r²SCAN+U predicts that CsBa2NpI8 (P2/m) has a mean Bader charge (Cs) of 0.84 e, a mean Bader charge (Ba) of 1.54 e, a mean Bader charge (Np) of 1.88 e and a mean Bader charge (I) of -0.73 e. r2SCAN meta-GGA gives Al5GaPd6 (Immm, #71) a reflectance (450 nm) of 29 %, a reflectance (550 nm) of 35 %, a reflectance (633 nm) of 87 % and a reflectance (650 nm) of 90 %. r2SCAN meta-GGA gives GaAu2Ca2 (C2/m, #12) an electrons per atom (filled shells, Au 5d) of 9.7, a band centre from the Fermi level (filled shells, Au 5d) of -4.90 eV, an electrons per atom (filled shells, Ga 4s) of 1.6, a band centre from the Fermi level (filled shells, Ga 4s) of -6.22 eV, an electrons per atom (filled shells, Ga 4p) of 2.8 and a band centre from the Fermi level (filled shells, Ga 4p) of -2.70 eV. r2SCAN meta-GGA predicts that Ga4MgSr (P6/mmm, #191) has a volume of 21 Å³ per atom. r2SCAN meta-GGA predicts that Au6Cu2Pd (C2/m, #12) has a volume of 16 Å³ per atom. r²SCAN+U gives LiCr(PO4)(OH) (P-1) a formation energy of -2.3 eV per atom. r²SCAN shifted to the HSE06 gap predicts that FeAcNaH6 (P3m1, #156) has a refractive index at long wavelengths of 2.14, an electronic permittivity of 4.56, a refractive index at 589 nm of 2.22, a birefringence at long wavelengths of 0.070, a birefringence at 589 nm of 0.078 and a Abbe number of 17. r2SCAN meta-GGA predicts that Co2MnHf3 (P4/mmm, #123) has a plasma frequency of 3.98 eV, a rms Fermi velocity of 4.33 ×10⁵ m/s, a resistivity times mean free path of 14.8 ×10⁻¹⁶ Ω m², a lowest plasma frequency of 3.86 eV, a highest plasma frequency of 4.03 eV and a resistivity times mean free path along best axis of 14.7 ×10⁻¹⁶ Ω m². r²SCAN+rVV10 predicts that NbMnCs2Se4 (Fddd, #70) has a field gradient Vzz (Se) of 2.05 ×10²¹ V/m² and a field gradient's asymmetry (Se) of 0.33. r2SCAN meta-GGA predicts that ScTiAu4 (P4/mmm) has a states at the Fermi level per eV per atom of its element (Sc 3d) of 0.30, a states at the Fermi level per eV per atom of its element (Ti 3d) of 1.07 and a states at the Fermi level per eV per atom of its element (Au 5d) of 0.034. r2SCAN meta-GGA predicts that Ni2CoY2 (Immm, #71) has a field gradient Vzz (Y) of -5.64 ×10²¹ V/m², a field gradient's asymmetry (Y) of 0.84, a field gradient Vzz (Co) of -1.10 ×10²¹ V/m², a field gradient's asymmetry (Co) of 0.19, a quadrupole coupling size (Co) of 11.2 MHz and a highest NQR line (Co) of 2.38 MHz. r²SCAN+rVV10 predicts that CH3N5 (P212121, #19) has an electron effective mass of 2.10 electron masses. r²SCAN+rVV10 predicts that PtSbTe (Pmn21, #31) has an elastic constant (C44) of 38.5 GPa, an elastic constant (C55) of 26.9 GPa and an elastic constant (C66) of 18.4 GPa. r2SCAN meta-GGA predicts that Ru2MnTa (Fm-3m, #225) has a plasma frequency of 3.89 eV, a rms Fermi velocity of 3.17 ×10⁵ m/s and a resistivity times mean free path of 11.9 ×10⁻¹⁶ Ω m². r²SCAN+U predicts that SrCu3Rh4O12 (Im-3) has an interband ε2 (3 eV) of 8.8 and an interband ε2 (5 eV) of 5.6. r2SCAN meta-GGA predicts that rocksalt MnN has an interband ε2 (3 eV) of 7.9 and an interband ε2 (5 eV) of 6.8.